- monoclinic C3H13CaO11P [P21, #4]: r2SCAN+rVV10 density of states effective mass for electrons 1.7 m_0, N_c at 300 K 5.5e+19 cm⁻³, splitting between the lowest and second-lowest conduction bands 0.11 eV, hole effective mass 2.7 m_0, valence-band density-of-states effective mass 4.1 m_0, effective DOS N_v (T = 300 K) 2.1e+20 cm⁻³